Q³ α-cristobalite SiO2(101) surface (4.9 SiOH nm⁻²), band of the O-H stretch of hydrogen-bonded OH bonded to Si (the lower in wavenumber of 2 such; one mode per cell) at the reacting site after the step O-SiH2I* + H2O → O-SiH2(OH)* + HI (earlier: SiH2I2 binds at O-H and loses I as HI), simulation cell of 1.6 nm² by r2SCAN+rVV10 (remark: the product may have lower forms) => avg. bond length (stretching bonds) 0.980 Å, Cartesian spring constant between the bonded atoms along the internuclear axis 41.0 eV/Å², H-bond contact distance between H and O 1.81 Å
Si(100)-(2×1), with one NH2 and one H on each dimer, and every NH2 on the same side of the row, band of the antisymmetric N-H stretch of NH2 bonded to Hf and Si (one mode per cell) at the reacting site after the step N-H* + HfCl4 → N-HfCl3* + HCl, 1.2 nm² cell by r2SCAN+rVV10 (remark: the product may have lower forms) => avg. bond length (stretching bonds) 1.020 Å, Cartesian spring constant between the bonded atoms along the internuclear axis 39.3 eV/Å²
hydroxylated α-Al2O3(0001) with a bridging OH density of 15.3 nm⁻², band of the O-H stretch of hydrogen-bonded OH bonded to two Al (one mode per cell) at the reacting site before the step O-H* + O-HfCl3* → (O)2HfCl2* + HCl (earlier: HfCl4 binds at O-H and loses Cl as HCl), simulation cell of 1.4 nm² by r2SCAN+rVV10 => avg. bond length (stretching bonds) 0.972 Å, Cartesian spring constant between the bonded atoms along the internuclear axis 44.3 eV/Å², H-bond contact distance between H and O 2.07 Å
HfO2(-111) (monoclinic, clean surface), band of the Mo-Cl stretch of Cl bonded to Mo (one mode per cell) at the reacting site after the step MoO2Cl2 → MoO2Cl* + Cl*, simulation cell of 1.3 nm² by rev-vdW-DF2 (remark: the product may have lower forms) => avg. bond length (stretching bonds) 2.257 Å